First-principles data

S4 Sn3 Te4 Zr1 (space group P2/m, no. 10) by HSE06+D3(BJ) => calculated bandgap 0.00 eV